Simulation summary

1. Mn5FeCo6 (Cmmm): MACE-MPA-0 (machine-learned potential) G_VRH 97.09 GPa, Young's modulus E in the Hill approximation 246.6 GPa, polycrystalline Poisson's ratio ν (Hill average) 0.270, v_L (polycrystal) 6.206 km s⁻¹, v_t (polycrystal) 3.485 km s⁻¹, θ_D from elastic constants 506.6 K